HISS run on H interstitial near the SiO2/Si(001) interface (model 2), 7.0 Å into Si, measured from interface 2, 2 Si bonds (q = +1), 1 Si bonds (q = -1) (remark: one site in one model; its depth differs with its charge; the same calculation in HSE06 missed its lab check) finished: effective U for charge state 0 = -0.13 eV
RPBE//rev-vdW-DF2 run on Rh(Me-amd)(CO)2 adsorbed on Rh(111) precovered with 11.4 Al per nm², 1.57 nm² cell, Me-amd: N,N'-dimethylacetamidinate (remark: the same calculation in rev-vdW-DF2 missed its lab check on clean surfaces; the surface itself rearranges; the layer rearranges into a higher form than its reference, and a lower one may exist; an adsorbed state may be short-lived; it may split as it lands; a ligand is bound by another atom than usual; the layer has a lower arrangement that the search missed; the search may have missed a lower arrangement of the layer; it binds differently on the clean surface) finished: change in adsorbate binding energy from the clean surface (positive = weakened, negative = strengthened) = -0.80 eV
r2SCAN run on amorphous In-Ga oxide (In:Ga = 2:1), O atom (bonded to 2 In and 1 Ga; 2.68 Å from the defect) at an O vacancy holding two H (charge 0; as two H on metals; the missing O was bonded to 4 In; nearest metals In at 2.2 Å, In at 2.2 Å, In at 2.3 Å, In at 2.4 Å and Ga at 3.7 Å) (remark: not checked against measurements; a learned potential made the glass; with the core hole its sign may differ) finished: O 1s binding energy shift in the initial-state approximation, relative to the O mean in the pristine film = -0.19 eV, initial-state O 1s core-level binding energy shift relative to the same atom in the defect-free structure = 0.12 eV
r2SCAN run on a-GaZnO (Ga:Zn = 1:1), Ga atom (neighbours O at 1.84, 1.85 and 1.89 Å; nearest metal Zn at 2.94 Å; 1.62 Å from the defect) with the most spin in its sphere at an O vacancy with one H 3.2 Å away (charge 0; as H on metal; the missing O was bonded to 2 Ga and 1 Zn; the metals nearest to the vacant site are Ga at 1.6 Å, Zn at 1.7 Å, Zn at 2.6 Å, Ga at 3.1 Å and Ga at 3.2 Å) (remark: a learned potential made the glass; this form is never the stable one in HSE06) finished: s contribution to the local spin moment in the PAW sphere = 0.102 electrons, p-projected spin density integrated over the atomic PAW sphere = 0.119 electrons, d component of the site-projected spin magnetisation (PAW sphere) = 0.006 electrons